formula; symmetry; method; ρ [g/cm^3]; energy relative to the most stable decomposition products [meV atom⁻¹]; crystal binding energy relative to isolated atoms [eV per atom]; Fermi-level density of states [per eV per atom]
orthorhombic La₂PtGe₂; Cmcm; r2SCAN; 8.25; 30; 5.34; 0.36